In3SbTe2 (space group Immm, orthorhombic), (100) surface, slab thickness = 6.5 Å by SCAN+rVV10 -> theoretical Eg 0.00 eV
Fe2TlS2 (space group I4/mmm, tetragonal), (100) surface, slab thickness = 5.4 Å by PBEsol (remark: doubtful) -> theoretical Eg 0.00 eV
ZrSnS4 (space group Imma, orthorhombic) by PBEsol -> theoretical Eg 0.31 eV
Sc4MgZnGa2 (space group P4/mmm, tetragonal) by PBEsol -> theoretical Eg 0.00 eV
Mg6Pt5Ag, slab model of the (001) surface, ~14 Å slab cut parallel to {101} of the tetragonal parent structure, with Zn occupying the outermost Mg sites by HISS -> theoretical Eg 0.00 eV
PbBi2Po4 (space group R-3m, rhombohedral) by HISS -> theoretical Eg 0.36 eV
Co7Ga3 (space group C2/m), (010) surface, 4.0 Å film by HSE06 -> theoretical Eg 0.00 eV
CaRhSi (space group P4/nmm, tetragonal) by HISS -> theoretical Eg 0.00 eV